Formula  System  Functional  Result
Mg/Ta co-doped zinc-blende GaN (33.3% Mg and 16.7% Ta, as fractions of cation sites)  zero pressure, one Ga24Mg16Ta8N48 SQS  r²SCAN+rVV10  Bader charge of Ga (average) 1.62 e; Bader charge of Ta (average) 2.45 e; Bader charge of Mg (average) 1.69 e; Bader charge of N (average) -1.78 e
La-doped layered hexagonal GaN (8.33% of cation sites, layers held flat)  epitaxially strained to the (0001) plane of the wurtzite phase at -1% biaxial strain, single Ga44La4N48 SQS  r²SCAN+rVV10  Bader charge of Ga (average) 1.65 e; Bader charge of La (average) 1.87 e; Bader charge of N (average) -1.67 e
non-polar orthorhombic (Pbcn) Hf0.5Zr0.5O2 with Ga on 12.5% of the cation sites and Nb on 12.5% of the cation sites  stress-free, one quasi-random Hf12Zr12Ga4Nb4O64 cell  r²SCAN+rVV10  Bader charge of Ga (average) 2.04 e; Bader charge of Hf (average) 2.73 e; Bader charge of Zr (average) 2.70 e; Bader charge of Nb (average) 2.89 e; Bader charge of O (average) -1.33 e
polar Pca2₁ ZrO2 containing Ga on 6.25% of cation sites together with compensating O-site vacancies on 1.56% of O sites  (001) epitaxial film, -1% biaxial strain, alloy modeled by one Zr30Ga2O63 SQS  r²SCAN+rVV10  Bader charge of Ga (average) 2.01 e; Bader charge of Zr (average) 2.69 e; Bader charge of O (average) -1.34 e